Y2BaSe4 (Pnma) by r2SCAN+rVV10 → formation energy -2.32 eV per atom